{"formula": "zircon-type praseodymium chromate(V)", "case": "(110) surface plane, 5.1 Å thick layer", "xc": "SOGGA", "computed band-gap energy [eV]": 0.0}
{"formula": "Ni2AuCu8(001) surface", "sg": "C2/m", "case": "5.5 Å thick layer", "xc": "vdW-DF3-opt1", "DOS near EF (about ±0.2 eV) [states/eV per atom]": 0.530}
{"formula": "Si2CSn(100) surface", "sg": "Fmm2", "case": "16.5 Å thick layer", "xc": "HISS", "remark": "doubtful: it includes the strain energy of another functional's geometry", "surface energy [J m⁻²]": 1.1}
{"formula": "TiCuAl", "sg": "Amm2", "case": "neutral point defect V_Ti (next to 5 Al, 7 Cu and 4 Ti), vs. pure elements, 36 atoms/cell", "xc": "HSE06 hybrid DFT", "remark": "doubtful: it includes the strain energy of another functional's geometry", "formation energy E_f [eV]": 2.9}
{"formula": "Zr5Mo", "sg": "P4/mmm", "xc": "r2SCAN meta-GGA", "DOS near EF (about ±0.4 eV) [states/eV per atom]": 1.421}
{"formula": "Au2Cu", "sg": "I4/mmm", "case": "point defect Hg_Au, substituted fraction x = 1/18", "xc": "OFR2", "remark": "doubtful: it includes the strain energy of another functional's geometry", "energy of substitution [eV]": 0.3}
{"formula": "In5AlP4Sb2", "sg": "P1", "case": "point defect As_P (site 2 of 4), substituted fraction x = 1/8", "xc": "r2SCAN meta-GGA", "energy of substitution [eV]": 0.0}
{"formula": "CsBeBr3", "sg": "Cmc21", "case": "point defect S_Br (next to 2 Be), substituted fraction x = 1/18", "xc": "r2SCAN meta-GGA", "energy of substitution [eV]": 2.0}
{"formula": "dimagnesium silicate (Mg2SiO4)", "sg": "Fddd", "case": "(010) surface plane, 7.0 Å thick layer", "xc": "HSE06 hybrid DFT", "average nearest-neighbor distance ⟨dNN⟩ [Å]": 1.740, "film thickness t from the outermost nuclear positions [Å]": 6.446, "shortest interatomic distance d_min [Å]": 1.609}
{"formula": "Ag4In(10-11) surface", "sg": "R-3m", "case": "5.1 Å thick layer", "xc": "DFT (PBEsol)", "DOS near EF (about ±0.2 eV) [states/eV per atom]": 0.299}
{"formula": "HfVS2Se2", "sg": "C2/m", "xc": "DFT (PBEsol)", "remark": "doubtful: it includes the strain energy of another functional's geometry", "ΔEf [eV atom⁻¹]": -1.1}
{"formula": "Li6Zn5Sn", "sg": "Immm", "xc": "DFT (PBEsol)", "density [g/cm3]": 4.534, "average nearest-neighbor distance ⟨dNN⟩ [Å]": 2.636, "cell parameter a [Å]": 4.258, "unit-cell parameter b [Å]": 6.602, "cell length c [Å]": 12.70, "Li–neighbour distance averaged over the 14 closest atoms [Å]": 2.867}
{"formula": "RhPt4Al5", "sg": "P4/m", "xc": "MACE-MPA-0 (machine-learned potential)", "remark": "doubtful: it relaxed to a cell whose proportions differ from the given one's by over 8%", "second-order elastic constant C44 [GPa]": 69.24, "Hill-averaged Poisson ratio": 0.364, "isotropic aggregate VP [km/s]": 4.970, "transverse wave speed cT in a polycrystalline solid [km/s]": 2.299, "elastic-constant Debye temperature TD [K]": 317.2}
{"formula": "Tl2LiAgI2Cl2", "sg": "Pmm2", "xc": "DFT (PBEsol)", "remark": "doubtful", "directionally averaged hole effective mass (harmonic mean) [m₀]": 0.529}
{"formula": "SrScAs", "sg": "P4/nmm", "xc": "HSE06 hybrid DFT", "DOS near EF (about ±0.2 eV) [states/eV per atom]": 0.504}
{"formula": "Cs2PoAt6", "sg": "Fm-3m", "xc": "PET-MAD-S 1.6 (machine-learned potential)", "lowest q = 0 optical phonon frequency ν_opt (minus sign if imaginary) [cm⁻¹]": 24.72}
{"formula": "Sc2RhGa3(10-10) surface", "sg": "P63/mmc", "case": "4.5 Å thick layer", "xc": "r2SCAN meta-GGA", "average nearest-neighbor distance ⟨dNN⟩ [Å]": 2.715, "film thickness t from the outermost nuclear positions [Å]": 3.432, "shortest interatomic distance d_min [Å]": 2.570}
{"formula": "Hf2TaSe4Te2", "sg": "C2/m", "case": "sheet, 2 layers", "xc": "r2SCAN meta-GGA", "DOS near EF (about ±0.2 eV) [states/eV per atom]": 0.347}
{"formula": "LN-type zinc metatitanate", "case": "point defect Ru_Zn, substituted fraction x = 1/8", "xc": "HSE06 hybrid DFT", "remark": "doubtful: it includes the strain energy of another functional's geometry", "energy of substitution [eV]": 1.9}
{"formula": "SiBiTe3", "sg": "P-31m", "xc": "r²SCAN+D3(BJ)", "cell parameter a [Å]": 7.291, "cell length c [Å]": 7.312, "density [g/cm3]": 6.116, "average nearest-neighbor distance ⟨dNN⟩ [Å]": 2.607, "Si–neighbour distance averaged over the 4 closest atoms [Å]": 2.468}
{"formula": "wurtzite magnesium telluride", "case": "point defect Hf_Mg, substituted fraction x = 1/18", "xc": "r2SCAN meta-GGA", "energy of substitution [eV]": 3.0}
{"formula": "vanadium(II) oxide (VO)", "sg": "P4/nmm", "case": "(100) surface plane, 12.6 Å thick layer", "xc": "DFT-LDA", "work function φ [eV]": 3.7}
{"formula": "SrNiCu2", "sg": "R3m", "case": "neutral point defect V_Cu (site 2 of 2), vs. pure elements, 32 atoms/cell", "xc": "DFT (PBEsol)", "formation energy E_f [eV]": 0.9}
{"formula": "PbCdZn2Se4", "sg": "I-4", "xc": "vdW-DF2", "me* [m₀]": 0.32}
{"formula": "WTiSi3C5", "sg": "P3m1", "xc": "r2SCAN meta-GGA", "cell parameter a [Å]": 3.129, "cell length c [Å]": 13.47}
{"formula": "PdCuP2O7", "sg": "C2", "case": "neutral point defect V_O (site 4 of 4), vs. pure elements, 33 atoms/cell", "xc": "HSE06 hybrid DFT", "remark": "not the ground state; doubtful: it includes the strain energy of another functional's geometry", "formation energy E_f [eV]": 3.4}
{"formula": "Au3Cu", "sg": "Pmmm", "xc": "DFT (PBEsol)", "DOS near EF (about ±0.2 eV) [states/eV per atom]": 0.283, "average band velocity magnitude at EF [10⁵ m/s]": 10.47}
{"formula": "Ti5Al11", "sg": "Pmm2", "case": "point defect Zn_Al (site 2 of 11), 4.55% Zn substitution", "xc": "r2SCAN meta-GGA", "DOS near EF (about ±0.4 eV) [states/eV per atom]": 0.659}
{"formula": "LaCuAuGe2", "sg": "I-4m2", "xc": "SevenNet-0 (machine-learned potential)", "ΔEf [eV atom⁻¹]": -0.6}
{"formula": "Ru3PtNi2", "sg": "Pmma", "case": "(100) surface, 7.4 Å film", "xc": "HSEsol", "DOS near EF (about ±0.2 eV) [states/eV per atom]": 0.854}
{"formula": "double perovskite Sr2CoTeO6", "case": "point defect Fe_Co, substituted fraction x = 1/4", "xc": "r2SCAN meta-GGA", "net magnetic moment of the simulation cell (spin only) [Bohr magnetons]": 13, "largest local spin magnetic moment μ_spin [Bohr magnetons]": 3.566}
{"formula": "InGa2Al3SbP5", "sg": "R3", "xc": "DFT (PBEsol)", "directionally averaged hole effective mass (harmonic mean) [m₀]": 0.367, "InGa2Al3Sb6–InGa2Al3P6 mixing energy (R3 endmembers as reference) [meV/atom]": 31.82}